Computed values

monoclinic CrMo₅ (#12), +1% [010] uniaxial strain; DFT-r2SCAN; first-shell Cr bond distance (max.): 2.677 angstrom; average transverse strain: -0.242 %